First-principles data

amorphous InGaZnO4 generated with a cooling rate of 270 K/ps, Ga atom (bonded to 4 O; 3.50 Å from the defect) at interstitial H (charge -1; as a hydroxyl; nearest metals In at 2.5 Å, In at 2.5 Å, In at 2.8 Å, Zn at 2.8 Å and In at 3.0 Å) by LAK on r2SCAN geometries (remark: such values missed their lab check; a learned potential made the glass; metals trap two of the electrons, and in HSE06 such forms are almost never as stable as charge +1) => nuclear quadrupole coupling constant C_Q of ⁷¹Ga 27.6 MHz
amorphous In-Ga-O with In:Ga = 1:2, Ga atom (bonded to 4 O; 3.09 Å from the defect) at interstitial H (charge -1; as H on metal; nearest metals In at 1.8 Å, Ga at 2.1 Å, Ga at 3.1 Å, Ga at 3.4 Å and Ga at 3.7 Å) by LAK on r2SCAN geometries (remark: such values missed their lab check; a learned potential made the glass; usually not the lowest form at this charge) => nuclear quadrupole coupling constant C_Q of ⁷¹Ga -21.8 MHz
amorphous In-Ga oxide (In:Ga = 1:1), Ga atom (bonded to 4 O at 1.78 to 1.92 Å), defect-free, quenched sample 1 by r²SCAN (remark: such values missed their lab check; a learned potential made the glass) => nuclear quadrupole coupling constant C_Q of ⁷¹Ga -24.4 MHz, EFG asymmetry parameter η 0.66
amorphous mixed oxide of indium, gallium and zinc in the atomic proportions 1:2:1, Ga atom (bonded to 4 O at 1.81 to 1.90 Å), undefected host, quenched structure no. 3 by r²SCAN (remark: such values missed their lab check; a learned potential made the glass) => nuclear quadrupole coupling constant C_Q of ⁷¹Ga -25.9 MHz, EFG asymmetry parameter η 0.24
amorphous In-Ga-O with In:Ga = 1:5, Ga atom (bonded to 6 O; 3.63 Å from the defect) at an O vacancy holding one H (charge +1; as H on metal; the missing O was bonded to 1 In and 3 Ga; nearest metals Ga at 2.0 Å, In at 2.3 Å, Ga at 2.4 Å, Ga at 2.9 Å and In at 3.6 Å) by HSE06 on r2SCAN geometries (remark: such values missed their lab check; a learned potential made the glass) => nuclear quadrupole coupling constant C_Q of ⁷¹Ga 13.0 MHz
amorphous In-Ga-Zn oxide (In:Ga:Zn = 2:2:1), Ga atom (bonded to 4 O at 1.83 to 1.89 Å), defect-free, quenched sample 6 by r2SCAN with semicore states (remark: such values missed their lab check; a learned potential made the glass) => nuclear quadrupole coupling constant C_Q of ⁷¹Ga -12.8 MHz
amorphous mixed oxide of indium, gallium and zinc in the atomic proportions 4:2:3, Ga atom (bonded to 4 O at 1.82 to 1.88 Å), undefected host, quenched structure no. 4 by r2SCAN with semicore states (remark: such values missed their lab check; a learned potential made the glass) => nuclear quadrupole coupling constant C_Q of ⁷¹Ga -15.6 MHz
amorphous Ga-Zn-O with Ga:Zn = 5:1, Ga atom (bonded to 5 O at 1.84 to 2.04 Å), undefected host, quenched structure no. 2 by HSE06 on r2SCAN geometries (remark: such values missed their lab check; a learned potential made the glass; the sign means little, as η is near 1) => nuclear quadrupole coupling constant C_Q of ⁷¹Ga -8.9 MHz
amorphous mixed oxide of indium, gallium and zinc in the atomic proportions 1:3:2, Ga atom (bonded to 5 O; 3.64 Å from the defect) at an O vacancy holding two H (charge +2; as one H on metal and a hydroxyl; the missing O was bonded to 1 Ga and 3 Zn; nearest metals Ga at 1.7 Å, Zn at 2.1 Å, Zn at 2.2 Å, Zn at 2.7 Å and Ga at 3.0 Å) by r²SCAN (remark: such values missed their lab check; a learned potential made the glass; includes a lasting rearrangement of the glass) => nuclear quadrupole coupling constant C_Q of ⁷¹Ga 31.0 MHz, EFG asymmetry parameter η 0.19
amorphous mixed oxide of indium, gallium and zinc in the atomic proportions 1:3:6, Ga atom (bonded to 4 O; 3.65 Å from the defect) at an O vacancy (charge +2; the missing O was bonded to 1 Ga and 3 Zn; nearest metals Zn at 2.2 Å, Ga at 2.5 Å, Zn at 2.6 Å, Zn at 2.7 Å and Zn at 3.4 Å) by r²SCAN (remark: such values missed their lab check; a learned potential made the glass) => nuclear quadrupole coupling constant C_Q of ⁷¹Ga -17.7 MHz, EFG asymmetry parameter η 0.45
amorphous mixed oxide of indium, gallium and zinc in the atomic proportions 4:1:1, Ga atom (bonded to 5 O; 3.94 Å from the defect) at an O vacancy holding one H (charge +1; as H on metal; the missing O was bonded to 2 In and 2 Ga; nearest metals Ga at 1.8 Å, Ga at 2.0 Å, In at 2.3 Å, In at 2.4 Å and Ga at 3.4 Å) by r²SCAN (remark: such values missed their lab check; a learned potential made the glass) => nuclear quadrupole coupling constant C_Q of ⁷¹Ga 18.6 MHz, EFG asymmetry parameter η 0.50
amorphous mixed oxide of indium, gallium and zinc in the atomic proportions 3:2:1, Ga atom (bonded to 4 O; 2.40 Å from the defect) at interstitial H (charge +1; as a hydroxyl; nearest metals Ga at 2.4 Å, Ga at 2.7 Å, In at 2.8 Å, Ga at 3.1 Å and Ga at 3.4 Å) by r²SCAN (remark: such values missed their lab check; a learned potential made the glass; the sign means little, as η is near 1) => nuclear quadrupole coupling constant C_Q of ⁷¹Ga -19.7 MHz, EFG asymmetry parameter η 0.99